DFT results

## trigonal ordered Ba0.5Ca0.5Sn2 in P-3m1
r²SCAN with spin-orbit coupling results
E_inv (r2SCAN, negative for inverted bands): -0.59 eV

## hexagonal BaCdInBi2 in P6_3/mmc
r²SCAN with spin-orbit coupling results
E_inv (r2SCAN, negative for inverted bands): -0.93 eV

## orthorhombic MgAuAs in Pnma
r²SCAN with spin-orbit coupling results
E_inv (r2SCAN, negative for inverted bands): -0.47 eV

## trigonal arsenic in P-3m1
r²SCAN with spin-orbit coupling results
E_inv (r2SCAN, negative for inverted bands): 0.39 eV

## tetragonal HgIn2GeAs4 in I-42m
r²SCAN with spin-orbit coupling results
E_inv (r2SCAN, negative for inverted bands): -0.47 eV

## IrBiSb in P21/c
r²SCAN with spin-orbit coupling results
E_inv (r2SCAN, negative for inverted bands): 0.51 eV

## rhombohedral Bi2GeSe4 in R-3m
r²SCAN with spin-orbit coupling results
E_inv (r2SCAN, negative for inverted bands): 0.16 eV

## tetragonal PbGeAs2 in I-42d
r²SCAN with spin-orbit coupling results
E_inv (r2SCAN, negative for inverted bands): 1.36 eV

## trigonal PoTeSe in P-3m1
r²SCAN with spin-orbit coupling results
E_inv (r2SCAN, negative for inverted bands): -0.33 eV

## rhombohedral La2PtBiSb in R3m
r²SCAN with spin-orbit coupling results
E_inv (r2SCAN, negative for inverted bands): -0.21 eV

## orthorhombic InGeSb in Pnma
r²SCAN with spin-orbit coupling results
E_inv (r2SCAN, negative for inverted bands): -0.64 eV

## orthorhombic Na2HgSn in Cmcm
r²SCAN with spin-orbit coupling results
E_inv (r2SCAN, negative for inverted bands): -0.47 eV

## orthorhombic HfTi2Se4 in Pnnm
r²SCAN with spin-orbit coupling results
E_inv (r2SCAN, negative for inverted bands): -0.55 eV

## tetragonal BaMgPb in P4/nmm
r²SCAN with spin-orbit coupling results
E_inv (r2SCAN, negative for inverted bands): -0.06 eV

## cubic AgAl4GeSb3 in P-43m
r²SCAN with spin-orbit coupling results
E_inv (r2SCAN, negative for inverted bands): -0.85 eV

## orthorhombic ordered Sr0.5Ca0.5AuAs in Pmma
r²SCAN with spin-orbit coupling results
E_inv (r2SCAN, negative for inverted bands): -0.85 eV

## Bi6Po2Te4Se3 in C2/m
r²SCAN with spin-orbit coupling results
E_inv (r2SCAN, negative for inverted bands): -0.77 eV

## monoclinic LiGeSe in C2/c
r²SCAN with spin-orbit coupling results
E_inv (r2SCAN, negative for inverted bands): -0.03 eV

## SrSn2As2 in R-3m
r²SCAN with spin-orbit coupling results
E_inv (r2SCAN, negative for inverted bands): -0.05 eV

## monoclinic RbCdInBi2 in P2/m
r²SCAN with spin-orbit coupling results
E_inv (r2SCAN, negative for inverted bands): -0.51 eV

## trigonal BaIn2BiSb in P-3m1
r²SCAN with spin-orbit coupling results
E_inv (r2SCAN, negative for inverted bands): -0.71 eV